Formula  Space group  Method  Result
triclinic C14H28Cu2O20  P-1  r2SCAN+rVV10  mean Cu spin magnetic moment including the spin polarization it induces 1 μ_B
orthorhombic rubidium copper palladium fluoride RbCuPdF5  Pnma  r²SCAN  elastic shear modulus 17.9 GPa; E 46.3 GPa; ν 0.29; D_calc 4.82 g/cc; inverse volume compressibility 31.1 GPa; universal anisotropic index 1.7
tetragonal rubidium strontium tin oxide Rb2SrSnO4  I-4  r²SCAN  average Rb Bader charge 0.84 e; average Sr Bader charge 1.58 e; average Sn Bader charge 2.30 e; average O Bader charge -1.39 e
C11H16N2O6Zn  P1  r2SCAN+rVV10  energy offset between the first and second valence bands 0.10 eV
tetragonal Mn-Pd-Ga compound Mn3Pd12Ga  P4/mmm  r²SCAN  saturation magnetisation μ_0M_s 0.73 T; electron spin polarisation at εF -25 %
monoclinic Rb2RuBr4F2  C2/m  r2SCAN+rVV10  effective mass of electrons along the crystallographic b axis 48 m_0
fluorpyromorphite (Pb5(PO4)3F)  -  r2SCAN shifted to the HSE06 gap + spin-orbit coupling  long-wavelength refractive index 1.98; electronic contribution to the dielectric constant 3.93; optical constant n at 589 nm 2.03; optical anisotropy Δn in the long-wavelength limit 0.005; optical birefringence at 589 nm 0.005; νd 28
La3Pt3Ga8  C2/m  r²SCAN  ρλ product along the least favorable axis 46.4 ×10⁻¹⁶ Ω m²
monoclinic cadmium platinum bromide Cd2PtBr8  C2/m  r2SCAN + spin-orbit coupling  spin splitting of the valence band 0.00 meV; valence-band spin-splitting constant 0.00 eV Å; CB spin splitting 0.00 meV; k-linear conduction-band spin-splitting coefficient 0.00 eV Å
tetragonal barium calcium palladium germanide Ba2CaPd4Ge3  P-4m2  r²SCAN  imaginary dielectric function ε2 (interband only) at 3 eV 9.2; imaginary dielectric function ε2 (interband only) at 5 eV 5.6
monoclinic AgGa2Te3I  Cm  r2SCAN+rVV10  energy offset between the first and second valence bands 0.44 eV
monoclinic silver gallium sulfide Ag3GaS3  P21/c  r²SCAN  average electron effective mass 0.19 m_0
tetragonal francium calcium chloride Fr4Ca3Cl10  I4/mmm  r2SCAN+rVV10  hole effective mass in the ab plane 4.5 m_0; hole effective mass along c 27 m_0
tetragonal Ba8Bi4H2O  I4/mmm  r2SCAN+rVV10  average Bader volume per Ba atom 29.9 Å³; average Bader volume per Bi atom 60.4 Å³; average Bader volume per O atom 17.4 Å³; average Bader volume per H atom 11.6 Å³
monoclinic lithium thallium plutonium selenide Li2Tl2PuSe4  C2/m  r2SCAN+rVV10  magnetic moment 0.00 μ_B/atom
tetragonal manganese rhodium zinc germanide MnRh4Zn2Ge  P4/mmm  r²SCAN  11 component of the elastic stiffness tensor in Voigt notation 327 GPa; 12 component of the elastic stiffness tensor in Voigt notation 113 GPa; 13 component of the elastic stiffness tensor in Voigt notation 156 GPa; 33 component of the elastic stiffness tensor in Voigt notation 275 GPa; 44 component of the elastic stiffness tensor in Voigt notation 104 GPa; 66 component of the elastic stiffness tensor in Voigt notation 66.1 GPa
orthorhombic silver selenide AgSe  Cmcm  r2SCAN+rVV10  silver 4d occupation number per atom 9.8; barycentre of the filled part of the Ag 4d band referenced to the Fermi energy -3.83 eV; selenium 4p occupation number per atom 4.6; barycentre of the filled part of the Se 4p band referenced to the Fermi energy -3.20 eV
orthorhombic Ti-Pt-Ga compound Ti6PtGa5  Immm  r²SCAN  gallium 4p occupation number per atom 2.5; barycentre of the filled part of the Ga 4p band referenced to the Fermi energy -3.21 eV
HfPSe  P4/nmm  r2SCAN+rVV10  color coordinate L* 63; CIE a* 5; b* coordinate in CIELAB colour space -4; colour coordinate C* (CIELAB) 6
rhombohedral La2Pd6SiB  R-3m  r²SCAN  ρλ product along the least favorable axis 25.5 ×10⁻¹⁶ Ω m²
monoclinic C15H14FNO4  Pc  r2SCAN+rVV10  average electron effective mass 10.00 m_0
monoclinic Cu2HgI3Br  Cm  r2SCAN+rVV10  closest Cu–Br contact distance 2.46 Å; closest Cu–I contact distance 2.59 Å; closest Hg–Br contact distance 2.74 Å
hexagonal Sc-Zr-Au-Ga compound ScZrAu2Ga2  P-6m2  r²SCAN  gallium 4s occupation number per atom 1.2; barycentre of the filled part of the Ga 4s band referenced to the Fermi energy -6.85 eV; gallium 4p occupation number per atom 2.6; barycentre of the filled part of the Ga 4p band referenced to the Fermi energy -2.91 eV
Mg2HfPd8  C2/m  r²SCAN  hafnium 5d density of states at the Fermi energy per eV per hafnium atom 0.70; palladium 4d density of states at the Fermi energy per eV per palladium atom 0.29
tetragonal Ti-Ni-Al compound Ti2NiAl  P4/mmm  r²SCAN  color coordinate L* 78; CIE a* -2; b* coordinate in CIELAB colour space 1; colour coordinate C* (CIELAB) 2
orthorhombic Mg-Au-Sn compound Mg3AuSn  Pmma  r²SCAN  imaginary dielectric function ε2 (interband only) at 0.5 eV 73; imaginary dielectric function ε2 (interband only) at 0.75 eV 37; imaginary dielectric function ε2 (interband only) at 1 eV 27; imaginary dielectric function ε2 (interband only) at 1.25 eV 24; imaginary dielectric function ε2 (interband only) at 1.5 eV 19; imaginary dielectric function ε2 (interband only) at 2 eV 29
orthorhombic thallium mercury chloride Tl2HgCl4  Pbam  r2SCAN+rVV10 shifted to the HSE06 gap  long-wavelength refractive index 2.06; electronic contribution to the dielectric constant 4.24; optical constant n at 589 nm 2.13; optical anisotropy Δn in the long-wavelength limit 0.042; optical birefringence at 589 nm 0.048; νd 20
monoclinic dysprosium molybdenum oxide Dy2MoO6  C2/c  r²SCAN  E_form -3.24 eV/atom
monoclinic Hf-Nb compound HfNb  P21/m  r²SCAN  volume-normalised absorption cross-section of a small spherical particle in water over 400–700 nm 17 μm²/μm³; volume-normalised absorption cross-section of a small spherical particle in water over 700–1350 nm 3.7 μm²/μm³
monoclinic GdYW2Si2C  Cm  r²SCAN  average Bader volume per Gd atom 16.9 Å³; average Bader volume per Y atom 15.0 Å³; average Bader volume per W atom 18.3 Å³; average Bader volume per Si atom 20.6 Å³; average Bader volume per C atom 14.2 Å³
triclinic Na2Cu5Si4O14  P-1  r2SCAN shifted to the HSE06 gap  long-wavelength refractive index 1.73; electronic contribution to the dielectric constant 2.99; optical constant n at 589 nm 1.76; optical anisotropy Δn in the long-wavelength limit 0.141; optical birefringence at 589 nm 0.165; νd 27
tetragonal Mn-Ga compound MnGa5  I4/mcm  r²SCAN  manganese 3d density of states at the Fermi energy per eV per manganese atom 0.78; gallium 4s density of states at the Fermi energy per eV per gallium atom 0.068; gallium 4p density of states at the Fermi energy per eV per gallium atom 0.30